Computed values

DFT (r2SCAN) gives Be on Ga's site next to Si on Ga's site in wurtzite GaN (P63mc) (charge 0) (remark: such values missed their lab check) an initial-state N 1s binding-energy shift from the perfect crystal (one atom 1.0 Å from the defect's centre) of -0.16 eV, an initial-state N 1s binding-energy shift from the perfect crystal (one atom 2.0 Å from the defect's centre) of -0.50 eV, an initial-state N 1s binding-energy shift from the perfect crystal (mean over 2 atoms 2.4 Å from the defect's centre) of 0.37 eV, an initial-state N 1s binding-energy shift from the perfect crystal (mean over 2 atoms 2.9 Å from the defect's centre) of -0.49 eV and an initial-state N 1s binding-energy shift from the perfect crystal (one atom 3.3 Å from the defect's centre) of 0.40 eV. DFT (r2SCAN) predicts that B-site Be in h-boron nitride (-1 charge state, lattice parameters fixed at experimental values) (remark: such values missed their lab check) has an initial-state N 1s binding-energy shift from the perfect crystal (mean over 3 atoms 1.6 Å from the defect's centre) of -2.52 eV, an initial-state N 1s binding-energy shift from the perfect crystal (mean over 3 atoms 2.9 Å from the defect's centre) of -1.06 eV and an initial-state N 1s binding-energy shift from the perfect crystal (mean over 2 atoms 3.3 Å from the defect's centre) of -0.57 eV.